Computed values

Calculations on CF4 on a fluorinated monoclinic HfO2(001) slab with 7.6 F in bridging sites per nm² (non-dissociative adsorption, θ = 0.95 nm⁻²) with r2SCAN+rVV10 (remark: one of several forms of this termination; the surface is metastable, as it has a lower form) yield a min. d(F–Hf), adsorbate F to surface Hf of 2.55 angstrom and a largest change in C–F bond distance upon adsorption of 0.035 angstrom.